Crystal, System, Theory, Remark, Result
germanium at the Σ5 (210)[001] symmetric tilt grain boundary in bcc molybdenum, 0.89 nm² per solute atom, r²SCAN, only its sign was checked against measurements, "change in ideal work of separation per segregant atom, Rice-Wang thermodynamic model, segregant at its most favourable site on either fracture surface (negative if embrittling) -1.27 eV; ΔW_sep (solute at its lowest-energy fracture-surface site) -0.23 J/m2"
fcc Rh symmetric tilt Σ5 (310)/[001] GB with Sn solute, 0.91 nm² per solute atom, PBEsol, only its sign in r2SCAN was checked against measurements, "change in ideal work of separation per segregant atom, Rice-Wang thermodynamic model, segregant at its most favourable site on either fracture surface (negative if embrittling) -1.34 eV"
interstitial H at the metastable form of the coincidence interface of C54 TiSi2(001) with N-terminated TiN(111), "one solute atom per 1.38 nm², matched at 7:19 surface cells, rotated by 4.2°, TiN strained by -3.1% and -3.6%, with a the shortest axis and c the longest", PBEsol, "the same calculation in r2SCAN missed its lab check; an idealized interface, with no sites tried inside the TiN; the clean interface may be only metastable; the fracture surfaces are metastable; the conductor would break within itself first", "Rice-Wang ΔW_sep per solute, solute retained on the cleaved TiN surface (< 0 embrittling) -1.43 eV"
Co substituting for Al at the Σ5 (310)[001] symmetric tilt grain boundary in θ-CuAl2, one solute atom per 0.91 nm², r²SCAN, "not checked against measurements; a lower, rearranged form isn't counted", "change in ideal work of separation per segregant atom, Rice-Wang thermodynamic model, segregant at its most favourable site on either fracture surface (negative if embrittling) 0.46 eV; ΔW_sep (solute at its lowest-energy fracture-surface site) 0.08 J/m2; E_seg^FS (substitutional in bulk CuAl2 → lowest-energy site on either fracture surface, negative = bound) -0.37 eV"
interfacial Sn at coincident Mo(110)/TiN(001), "0.84 nm² of interface per solute atom, surface cell ratio 12:10, relative rotation 26.2°, residual TiN strain -1.9% / -4.1%", PBEsol, "the same calculation in r2SCAN missed its lab check; an idealized interface, with no sites tried inside the TiN; the fracture surfaces are metastable", "Rice-Wang ΔW_sep per solute, solute retained on the cleaved TiN surface (< 0 embrittling) 0.92 eV"
Mn at the Mo(110)/TaN(0001) coincidence interface with Ta-terminated WC-type TaN, "1.05 nm² of interface per solute atom, surface cell ratio 15:14, relative rotation 0.4°, residual TaN strain 1.4% / -0.7%", r²SCAN, "this method missed its lab check; an idealized interface, with no sites tried inside the TaN; the host has moments that may be an artifact", "Rice-Wang ΔW_sep per solute, solute retained on the cleaved TaN surface (< 0 embrittling) -0.40 eV; change in work of separation per unit area, solute on the TaN fracture surface -0.06 J/m2"
S substituting for Ni at the metastable form of the coincidence interface of Si-terminated NiSi2(111) with N-terminated TiN(111), "0.88 nm² of interface per solute atom, surface cell ratio 7:12, relative rotation 10.9°, residual TiN strain -2.8% / -2.8%", PBEsol, "the same calculation in r2SCAN missed its lab check; an idealized interface, with no sites tried inside the TiN; the clean interface may be only metastable; the fracture surfaces are metastable; the conductor would break within itself first", "Rice-Wang ΔW_sep per solute, solute retained on the cleaved NiSi2 surface (< 0 embrittling) -1.76 eV"
F at the coincidence interface of Cu(111) with β-Si3N4(0001), "one solute atom per 0.50 nm², matched at 9:1 surface cells, rotated by 0°, Si3N4 strained by -0.3% and -0.3%", PBEsol, "the same calculation in r2SCAN missed its lab check; an idealized interface, with no sites tried inside the Si3N4; the conductor would break within itself first; the fracture surfaces are metastable", "Rice-Wang change in cleavage work per impurity atom (negative when embrittling), impurity left on the Cu side of the cleaved interface -0.54 eV"
O at the coincidence interface of Rh(111) with Ta-terminated WC-type TaN(0001), "one solute atom per 1.00 nm², matched at 16:13 surface cells, rotated by 13.9°, TaN strained by 1.5% and 1.5%", PBEsol, "the same calculation in r2SCAN missed its lab check; an idealized interface, with no sites tried inside the TaN; the conductor would break within itself first", "Rice-Wang change in cleavage work per impurity atom (negative when embrittling), impurity left on the Rh side of the cleaved interface 0.09 eV"
interstitial C at the Si-terminated CoSi2(111)/Ru(0001) coincidence interface, "Γ = 1/0.86 atoms/nm², 7:13 interface supercell, twisted by 5.2°, Ru lattice strained 2% and 2%", RPBE, "the same calculation in r2SCAN missed its lab check; an idealized interface, with no sites tried inside the Ru; the conductor would break within itself first", "Rice-Wang ΔW_sep per solute, solute retained on the cleaved CoSi2 surface (< 0 embrittling) 1.32 eV"
Cl on a Ni site at the Σ9 (221)[1-10] symmetric tilt grain boundary of CsCl-structured NiAl, 0.74 nm² per solute atom, PBEsol, "not checked against measurements; the fracture surfaces are metastable; a lower, rearranged form isn't counted; the cut leaves faces that lie above the crystal's plain ones", "change in ideal work of separation per segregant atom, Rice-Wang thermodynamic model, segregant at its most favourable site on either fracture surface (negative if embrittling) -4.47 eV"
"C at the Mo/SiO2 coincidence phase boundary, (110) plane of Mo against the O-terminated (0001) plane of α-quartz SiO2", "1.19 nm² of interface per solute atom, surface cell ratio 17:6, relative rotation 4.7°, residual SiO2 strain -0.9% / -4.3%", PBEsol, "the same calculation in r2SCAN missed its lab check; an idealized interface, with no sites tried inside the SiO2; the partner has distorted; the conductor would break within itself first; the fracture surfaces are metastable; the bare oxygen-rich face may have a lower form", "Rice-Wang change in cleavage work per impurity atom (negative when embrittling), impurity left on the Mo side of the cleaved interface -0.42 eV"